Computed values

r2SCAN molecular dynamics run on initially clean Si(100)-p(2×2) (asymmetric dimers) with 6.8 H/nm² added, recoil ejection of H from the surface, kick along the outward normal to the H atom, which has 1 H-Si bond to the surface and is outermost, 1.18 nm² cell at 0 K, one trajectory after a recoil of 3.707 eV finished: force pulling the H back (at 2.13 fs) = 2.88 eV/Å, force pulling the H back (at 4.92 fs) = 2.37 eV/Å, force pulling the H back (at 9.08 fs) = 0.81 eV/Å, force pulling the H back (at 15 fs) = 0.34 eV/Å
r2SCAN molecular dynamics run on fluorinated monoclinic HfO2(001), with 7.6 bridging F per nm², then modified (added HF: 0.9 per nm²), recoil ejection of H from the surface, kick along the outward normal to the H atom, which has 1 H-O bond to the surface and lies 0.04 Å below the highest atom, 1.06 nm² cell at 0 K, one trajectory after a recoil of 5.681 eV finished: force pulling the H back (at 1.79 fs) = 5.67 eV/Å, force pulling the H back (at 4.52 fs) = 2.46 eV/Å, force pulling the H back (at 9.25 fs) = 0.57 eV/Å, force pulling the H back (at 16.17 fs) = 0.09 eV/Å